Computed values

| formula | symmetry | case | method | remark | result |
|---|---|---|---|---|---|
| PbFAt | P4/nmm | - | r2SCAN+rVV10 | - | hole effective mass (harmonic mean over directions) 0.700 m₀ |
| calcium gallium silicide (Ca₈Ga₂Si) | C2/m | (100)-oriented surface, 8.5 Å thick layer | DFT-PBEsol | - | theoretical band-gap energy 0.00 eV |
| magnesium mercury zinc sulfide (MgHg₂ZnS₄) | R3m | - | DFT-PBEsol | - | C13 44.93 GPa; C33 103.8 GPa; C44 15.94 GPa; isotropic Poisson ratio (VRH) 0.365; polycrystalline longitudinal sound velocity 3.949 km s⁻¹; shear sound speed (polycrystalline) 1.819 km s⁻¹ |
| Ga₃Al₂P₃Sb₂ | Imm2 | (100)-oriented surface, 8.1 Å thick layer | DFT-PBEsol | - | ionization energy 5.13 eV |
| Ti-Cu-Pt compound Ti₃CuPt₂ | P4/mmm | - | DFT-r2SCAN | - | average DOS within approximately ±0.4 eV of the Fermi level 1.064 states/eV per atom; G_Hill 70.40 GPa; Hill-averaged Young's modulus 187.5 GPa; C11 264.4 GPa; C12 131.8 GPa; C13 153.3 GPa |
| Ca2PtAu | Amm2 | (010) surface, 3.9 Å film | HSE12s | - | theoretical band-gap energy 0.00 eV |
| cobalt aluminum germanide (Co₄Al₃Ge) | Pmmm | - | DFT-HSE06 | - | average DOS within approximately ±0.4 eV of the Fermi level 0.280 states/eV per atom; spin polarization near EF 5.25 %; largest single-site spin moment (m_max) 0.903 μ_B |
| niobium aluminum carbide (NbAlC) | P4/nmm | (110)-oriented surface, 4.4 Å thick layer | DFT-PBEsol | doubtful | average DOS within approximately ±0.2 eV of the Fermi level 0.480 states/eV per atom |